Formula & System & Theory & Remark & 0 K bond dissociation energy [eV] \\
\hline
gas-phase dissociation Ga(OEt)3 → Ga(OEt)2 + OEt & - & PBE0-D3(BJ)//ωB97X-D3(BJ) & not checked against measurements; a structure keeps a stray imaginary mode & 3.49 \\
unimolecular decomposition of SiH$_{2}$FBr(g) to SiH$_{2}$F(g) and Br(g) & - & ωB97M-V//ωB97X-D3(BJ) & not checked against measurements & 4.12 \\
the gas-phase dissociation SnCl2(OH2) → SnCl2 + H2O & - & B2GP-PLYP-D3(BJ)//ωB97X-D3(BJ) & not checked against measurements & 0.62 \\
unimolecular decomposition of SnH$_{3}$(NCO)(g) to SnH$_{2}$(NCO)(g) and H(g) & - & ωB97M-V//ωB97X-D3(BJ) & not checked against measurements & 3.15 \\
the gas-phase dissociation TaF4(NHtBu) → TaF3(NHtBu) + F & - & r2SCAN-D4//ωB97X-D3(BJ) & not checked against measurements & 6.24 \\
the gas-phase dissociation MoOClBr → MoClBr + O & - & r2SCAN-D4//ωB97X-D3(BJ) & not checked against measurements & 6.76 \\
unimolecular decomposition of SiF$_{2}$I(g) to SiFI(g) and F(g) & - & ωB97M-V//ωB97X-D3(BJ) & not checked against measurements & 4.51 \\
the gas-phase dissociation Si(O)Me2 → Si(O)Me + CH3 & - & CCSD(T)//ωB97X-D3(BJ) & not checked against measurements & 3.61 \\
gas-phase dissociation NiPr → iPr + N & parent molecule: isopropylnitrene & ωB97M-V//ωB97X-D3(BJ) & not checked against measurements & 3.14 \\
unimolecular decomposition of GeHBr$_{3}$(g) to GeHBr$_{2}$(g) and Br(g) & - & ωB97M-V//ωB97X-D3(BJ) & not checked against measurements & 3.19 \\
the gas-phase dissociation Rh(MeCp)(CO)2 → Rh(MeCp)(CO) + CO & - & ωB97M-V//ωB97X-D3(BJ) & not checked against measurements; far from the other functionals; a ground state's spin is unsure & 2.10 \\
gas-phase dissociation c-C5HF7 → C5HF6 (SMILES F[C]1C(F)=CC(F)(F)C1(F)F) + F & parent molecule: 1,3,3,4,4,5,5-heptafluorocyclopentene & r2SCAN-D4//ωB97X-D3(BJ) & not checked against measurements & 4.28 \\